DFT results

- Au2InGe (#166), 197Au nuclear gamma resonance (NGR) spectrum: DFT-r2SCAN quadrupole splitting (QS) at the Au site 0.54 mm/s, electric field gradient Vzz at Au 5.13 ×10²¹ V/m², EFG asymmetry parameter η at the Au site 0.00
- BaZn2(PO4)2 (#14), Ba_Zn, 4e site at (0.43, 0.07, 0.71), most favorable growth conditions for the defect: r2SCAN with HSE06 band edges ΔHf (EF = E_VBM + Eg/2) 1.62 eV
- melt-quenched amorphous Sb–Te–S (12 at.% Sb, 78 at.% Te and 10 at.% S): DFT-r2SCAN low-frequency dielectric constant 29.059
- P3121 BiPO4(0001) on P-3m1 Ge2As2Te5(0001): r2SCAN+rVV10 with HSE06 band edges (remark: this method missed its lab check) conduction band offset of BiPO4 with respect to Ge2As2Te5 1.67 eV
- Sr2Pt3AuAl4 (#115): DFT-r2SCAN abs(CQ) for Au 249 MHz, highest NQR transition frequency for Au 124 MHz
- NaSrFe2Cl8 (#12): DFT-HSE06 largest unsigned sphere-projected magnetic moment among iron sites 4.07 Bohr magnetons, largest unsigned sphere-projected magnetic moment among chlorine sites 0.21 Bohr magnetons
- LaIrSi (#194), 193Ir nuclear gamma resonance (NGR) spectrum: DFT-r2SCAN quadrupole splitting (QS) at the Ir site 3.38 mm/s, electric field gradient Vzz at Ir 21.9 ×10²¹ V/m², EFG asymmetry parameter η at the Ir site 0.00
- MoNiPt2 (I4/mmm): DFT-r2SCAN magnon stiffness constant D 283 meV Å², exchange stiffness parameter 0.78 pJ/m
- α-B, B_i: r2SCAN with HSE06 band edges (remark: further charges may be stable) number of unpaired electrons in the 0 charge state 1, number of unpaired electrons in the -1 charge state 0.00
- Pa2OsSi2 (#71), 189Os nuclear gamma resonance (NGR) spectrum: DFT-r2SCAN signed quadrupole coupling constant (QCC) of Os 7.06 mm/s, electric field gradient Vzz at Os 9.91 ×10²¹ V/m², EFG asymmetry parameter η at the Os site 0.48
- NiRhPd6 (P4/mmm): DFT-r2SCAN plasma frequency ωp 4.93 eV, vF,rms 3.67 ×10⁵ m/s, ρ0λ product 10.0 ×10⁻¹⁶ Ω m², minimum plasma energy ħω_p 4.44 eV, ωp,max 5.15 eV, ρ0λ along the best axis 8.93 ×10⁻¹⁶ Ω m²
- ordered Mg0.8Cd0.2S (#156), valence-band holes: r2SCAN with spin–orbit coupling thermoelectric power at 600 K and a carrier density of 1e+18 cm⁻³ 585 μV K⁻¹, thermoelectric power at 600 K and a carrier density of 1e+19 cm⁻³ 387 μV K⁻¹, thermoelectric power at 600 K and a carrier density of 1e+20 cm⁻³ 194 μV K⁻¹, thermoelectric power at 600 K and a carrier density of 1e+21 cm⁻³ 56 μV K⁻¹